Calculated properties

Task: estimate the DFT (LDA) result for polar orthorhombic (Pca21) HfO₂ with Ce on 6.25% of the cation sites ((111) film at +1% biaxial strain, one quasi-random Hf30Ce2O64 cell) (remark: not checked against measurements).
Answer: lattice constant a 5.220 Å, lattice constant b 5.030 Å and lattice constant c 5.046 Å